formula; system; functional; remark; result
180° domain boundary on (10-10) in wurtzite Al0.833Lu0.167N; zigzag inversion domain boundary (IDB*), single random configuration of 216 sites; r2SCAN on r2SCAN+rVV10 geometries; not checked against measurements; "DW energy 196 mJ/m²; average activation energy per unit wall area for moving a flat domain wall by one step 489 mJ/m²"
180° domain boundary on (10-10) in wurtzite Al0.833Y0.167N; zigzag inversion domain boundary (IDB*), single random configuration of 216 sites; LDA on r2SCAN+rVV10 geometries; not checked against measurements; "DW energy 187 mJ/m²; average activation energy per unit wall area for moving a flat domain wall by one step 467 mJ/m²"
90° head-to-tail DW on (011) in o-ZrO2 (Pca2_1); a twin that exchanges b and c, by the operation (-a,c,b); PBEsol; not checked against measurements; "DW energy 502.8 mJ/m²; barrier for the whole wall to move one step, with oxygen staying in its cation tetrahedron 94.3 mJ/m²; ΔP across the domain wall with O confined to its cation tetrahedron 77.1 μC/cm²"
180° domain boundary on (21-30) in wurtzite ZnO; IDB*-type boundary kinked every 2½ cells, advancing by displacement of its kinks, biaxially strained by +2% in the plane normal to the polar axis; HSE06 on r2SCAN+rVV10 geometries; not checked against measurements; "DW energy 144.9 mJ/m²; ΔE‡ for a one-step displacement of the whole domain wall, per wall area 66.3 mJ/m²"